the vapor-phase ligand metathesis of SiH2ICH2CH3 with Zn(C2H5)2 giving SiH2(CH2CH3)2 and Zn(C2H5)I was studied in transition-state theory with Eckart tunneling on PBE0-D3(BJ)//ωB97X-D3(BJ) (remark: not checked against measurements), where its log₁₀ of the second-order rate constant (cm³ molecule⁻¹ s⁻¹) in the infinite-pressure limit at 100 °C equals -26.4, its log₁₀ of the second-order rate constant (cm³ molecule⁻¹ s⁻¹) in the infinite-pressure limit at 200 °C equals -24.3, its log₁₀ of the second-order rate constant (cm³ molecule⁻¹ s⁻¹) in the infinite-pressure limit at 300 °C equals -22.8 and its log₁₀ of the second-order rate constant (cm³ molecule⁻¹ s⁻¹) in the infinite-pressure limit at 400 °C equals -21.8.
the gas-phase reaction NbCl5 + HBr → NbBrCl4 + HCl was studied in transition-state theory with Eckart tunneling on ωB97M-V//ωB97X-D3(BJ) (remark: this method missed its lab check on rates), where its log₁₀ of the second-order rate constant (cm³ molecule⁻¹ s⁻¹) in the infinite-pressure limit at 100 °C equals -16.7, its log₁₀ of the second-order rate constant (cm³ molecule⁻¹ s⁻¹) in the infinite-pressure limit at 200 °C equals -15.9, its log₁₀ of the second-order rate constant (cm³ molecule⁻¹ s⁻¹) in the infinite-pressure limit at 300 °C equals -15.4 and its log₁₀ of the second-order rate constant (cm³ molecule⁻¹ s⁻¹) in the infinite-pressure limit at 400 °C equals -14.9.
Within transition-state theory with Eckart tunneling on PW6B95-D3(BJ)//ωB97X-D3(BJ), the gas-phase reaction MoOCl3I + HI → MoOCl2I2 + HCl (remark: the same calculation in ωB97M-V missed its lab check on rates) is found to have a log₁₀ of the second-order rate constant (cm³ molecule⁻¹ s⁻¹) in the infinite-pressure limit at 100 °C of -19.8, a log₁₀ of the second-order rate constant (cm³ molecule⁻¹ s⁻¹) in the infinite-pressure limit at 200 °C of -18.6, a log₁₀ of the second-order rate constant (cm³ molecule⁻¹ s⁻¹) in the infinite-pressure limit at 300 °C of -17.7 and a log₁₀ of the second-order rate constant (cm³ molecule⁻¹ s⁻¹) in the infinite-pressure limit at 400 °C of -17.1.
the gas-phase reaction MoH2Cp2 + cyclo[NHSiH2NHSiH2] → MoH(cyclo[NSiH2NHSiH2])Cp2 + H2 (second reactant: a molecular model of a silazane ring of two Si; surface modeled: silicon nitride) was studied in transition-state theory with Eckart tunneling on PBE0-D3(BJ)//ωB97X-D3(BJ) (remark: not checked against measurements; a structure keeps a stray imaginary mode), where its log₁₀ of the second-order rate constant (cm³ molecule⁻¹ s⁻¹) in the infinite-pressure limit at 100 °C equals -45.7, its log₁₀ of the second-order rate constant (cm³ molecule⁻¹ s⁻¹) in the infinite-pressure limit at 200 °C equals -39.2, its log₁₀ of the second-order rate constant (cm³ molecule⁻¹ s⁻¹) in the infinite-pressure limit at 300 °C equals -35.0 and its log₁₀ of the second-order rate constant (cm³ molecule⁻¹ s⁻¹) in the infinite-pressure limit at 400 °C equals -32.0.